Computed values

DFT-r2SCAN run on RaHgPb in P63mc finished: average volume per atom = 37.8 Å3/atom
DFT-PBE run on orthorhombic KCuPtSe3 in Cmcm, no. 63 finished: average volume per atom = 23.9 Å3/atom
DFT-PBEsol run on tetragonal NbMo2O6 in P4_2/mnm, no. 136 finished: formation enthalpy = -2.17 eV atom⁻¹
DFT-r2SCAN run on BaSrBiScO6 in F-43m finished: theoretical band-gap energy = 2.55 eV
r2SCAN+rVV10 run on LiAuCl2 in R-3m finished: crystal density = 5.55 g/cm³
DFT-r2SCAN run on orthorhombic Ti5SiAs2 in Fmmm, no. 69 finished: magnetization M = 0.00 μB per atom
DFT-HSE06 run on rhombohedral CuCN in R3m, no. 160 finished: theoretical band-gap energy = 4.59 eV
PBEsol against the same mixture run on Ta4MnB5 in Cmcm, compare: mixture finished: PBEsol decomposition energy ΔE_decomp (compound minus competing-phase mixture) = 37 meV/atom
PBE linear response, Monte Carlo run on tetragonal Fe2Ir2Al in I4/mmm, no. 139, transition: Curie finished: TC (linear response) = 792 K
r2SCAN+U run on triclinic CoHfF6 in P-1, no. 2 finished: crystal density = 4.85 g/cm³, energy relative to the most stable decomposition products = 16 meV/atom
r2SCAN+rVV10 run on rhombohedral ordered MnSe0.5S0.5 in R-3m, no. 166 finished: crystal density = 5.02 g/cm³, energy relative to the most stable decomposition products = 28 meV/atom, cohesive energy = 4.16 eV atom⁻¹
HSE06+D3 run on rhombohedral Pb2AsO3Cl in R3, no. 146 finished: average volume per atom = 19.9 Å3/atom